gas-phase dissociation SnH2Et2 → SnH2Et + C2H5; B2GP-PLYP-D3(BJ)//ωB97X-D3(BJ) (remark: not checked against measurements); D_0 2.71 eV
the gas-phase dissociative ionization e⁻ + RhCp(NH3) → RhCp⁺ + NH3 + 2 e⁻; r2SCAN-D4//ωB97X-D3(BJ) (remark: not checked against measurements); thermochemical threshold at 0 K 7.66 eV
In-Ga-Zn oxide (amorphous, 4:2:3 metal atomic ratio), In atom (bonded to 7 O at 2.15 to 2.40 Å), no defects, quench #3; DFT (r2SCAN) (remark: such values missed their lab check, which had only other elements; a learned potential made the glass); ¹¹⁵In quadrupolar coupling constant C_Q -122 MHz; quadrupolar asymmetry 0.58
hfac* → CF3C(O)CC(CF3)O* + H* on the Ir(211) surface, hfac: hexafluoroacetylacetonate; harmonic transition-state theory on optB88-vdW//rev-vdW-DF2 (remark: the same calculation in rev-vdW-DF2 missed its lab check on barriers); log10 kf(200 °C) in s⁻¹ 5.5; log10 kf(300 °C) in s⁻¹ 6.8; log10 kf(400 °C) in s⁻¹ 7.7; base-10 logarithm of the per-site reverse rate constant in s⁻¹ at 300 °C and unit coverages 3.8
the aqueous conversion of [Sb(OH)(H2O)4]²⁺ (distorted square pyramidal, singlet) to [Sb(OH)(H2O)3]²⁺ (seesaw, singlet), balanced by liquid water; LC-ωPBE-D3(BJ)/SMD//B3LYP-D4 with no outer waters (remark: not checked against measurements); ΔG° at 25 °C 4.4 kJ mol⁻¹
W_Co substitution at the Σ11 (113)[1-10] STGB in CaF2-type CoSi2, 1.07 solute atoms/nm²; PBEsol + Landauer transport (remark: the same calculation in r2SCAN missed its lab check on pure metals' clean boundaries; may not be converged); solute-induced increase in specific grain boundary resistance -0.21 fΩ m²; resistance-area product 1.66 fΩ m²; 1 − T̄ (T̄ = mean electron transmission probability) 57.4 %; Landauer conductance per unit area 0.3455 ×10¹⁵ S/m²
thermal ALD of Ni2Si on Ni-terminated δ-Ni2Si(100) (axes b < a < c) from NiCp(NO), then SiH2Cl2, doses: 10 Pa for 2 s then 100 Pa for 10 s, with 5 s purges; a mean-field microkinetic model on RPBE//rev-vdW-DF2 (worse than guessing on published processes) (remark: this model missed its lab check; the precursor already loosens a ligand as it lands; the model has no sink for the precursor's carbon, so any that stays limits growth; some by-products' volatility is assumed; self-limited growth, off the film's composition); net Ni GPC at 200 °C 3.9 atoms/nm²; net Si GPC at 200 °C 3.6 atoms/nm²; net Ni GPC at 300 °C 3.3 atoms/nm²; net Si GPC at 300 °C 3.2 atoms/nm²; net Ni GPC at 400 °C 2.2 atoms/nm²; net Si GPC at 400 °C 2.2 atoms/nm²
polar orthorhombic (Pca21) HfO2 with Sn on 3.12% of the cation sites and uncompensated vacancies on 3.12% of the O sites, stress-free, one quasi-random Hf31SnO62 cell, uniform polarization reversal with oxygen crossing the cation planes, through Pbcm; HSE06 on r2SCAN+rVV10 geometries (remark: not checked against measurements); energy barrier for polarization reversal 197.9 meV per formula unit
In-Ga-Zn oxide (amorphous, 3:1:1 metal atomic ratio), O atom (bonded to 3 In and 1 Ga; 3.09 Å from the defect) at an O vacancy (charge 0; the missing O was bonded to 2 In and 2 Zn; nearest metals In at 1.7 Å, Zn at 2.1 Å, In at 2.2 Å, Zn at 2.6 Å and Ga at 3.2 Å); LAK on r2SCAN geometries (remark: such values missed their lab check; a learned potential made the glass); electric quadrupole coupling constant C_Q of the O-17 nucleus 1.98 MHz
a-InZnO (In:Zn = 1:5), O atom (bonded to 1 In and 3 Zn; 3.19 Å from the defect) at an O vacancy holding one H (charge +1; as H on metal; the missing O was bonded to 4 Zn; nearest metals Zn at 1.9 Å, Zn at 2.0 Å, Zn at 2.0 Å, Zn at 2.8 Å and Zn at 3.1 Å); LAK on r2SCAN geometries (remark: such values missed their lab check; a learned potential made the glass); electric quadrupole coupling constant C_Q of the O-17 nucleus -1.65 MHz
freestanding Hf0.5Zr0.5O2 membrane with (112) faces and 8 cation layers, derived from the tetragonal P42/nmc polymorph, indexing cell: 3.6 × 3.6 × 5.2 Å, cation order: alternating Hf/Zr planes, H2O coverage: 4 per 37 Å² cell on each face; PBEsol on r2SCAN+rVV10 geometries (remark: not checked against measurements); parent bulk phase energy with the monoclinic (P21/c) bulk set to zero 106.6 meV per cation
single gas-phase pair of neutral He and La atoms, minimum-energy electronic state among those found; scalar-relativistic r2SCAN; highest occupied orbital eigenvalue εH at 0.8 Å -3.16 eV; highest occupied orbital eigenvalue εH at 0.9 Å -3.24 eV; highest occupied orbital eigenvalue εH at 1 Å -3.25 eV; highest occupied orbital eigenvalue εH at 1.1 Å -3.23 eV; highest occupied orbital eigenvalue εH at 1.2 Å -3.19 eV; highest occupied orbital eigenvalue εH at 1.3 Å -3.14 eV
a-SiO2 terminated by OH at an areal density of 4.1 nm⁻², band of the bend of OH bonded to Si (mixed with the Si-O stretch of OH bonded to Si; motion of the slab's own bonds; one mode per cell) at the reacting site after the step O-H* + Si2Cl6 → O-Si(SiCl3)Cl2* + HCl (SiCl3 = trichlorosilyl), slab model with a cell area of 1.5 nm²; rev-vdW-DF2 (remark: not checked against measurements; one small patch, and a learned potential made the glass; the product may have lower forms); IR band intensity per simulation cell (electric field along the surface normal) 46 km/mol
reaction Sc(N(CH3)2)3(g) + 3 [Al(CH3)2Cl]2(g) + 3 H2(g) → Al3Sc(s) + 3 Al(CH3)Cl2(g) + 3 HCN(g) + 12 CH4(g); rev-vdW-DF2 (remark: this method missed its lab check, putting depositions too far uphill); reaction energy (electronic) 1.32 eV; ΔG at 200 °C with each gas at 1 bar -5.76 eV; ΔG at 300 °C with each gas at 1 bar -7.19 eV; ΔG at 400 °C with each gas at 1 bar -8.58 eV
4H-SiC, pair made of a missing silicon atom and substitutional nitrogen on the carbon site, 4H, q = -1, Cs symmetry; DFT (r2SCAN); ⟨d(N–Si)⟩ over 3 Si neighbors of the defect N 1.767 Å; total magnetic moment (spin contribution) 2 μB
cubic Sc2O3 (Ia-3), Cl migration by the vacancy mechanism, path: the lowest for long-range travel, on O's site, paired with a vacancy of O, charge +3; DFT (r2SCAN) (remark: a rival form or path lies close; not checked against measurements); diffusion barrier at -1.5% volume change under isotropic (hydrostatic) strain 2.197 eV; diffusion barrier at +1.5% volume change under isotropic (hydrostatic) strain 2.072 eV; activation energy for migration in the most favorable orientation, (001) biaxial strain of -2% 2.215 eV; activation energy for migration in the most favorable orientation, (001) biaxial strain of +2% 1.885 eV; diffusion barrier for the most favourable orientation under uniaxial [110] loading, strain -1% 2.200 eV; diffusion barrier for the most favourable orientation under uniaxial [110] loading, strain +1% 1.987 eV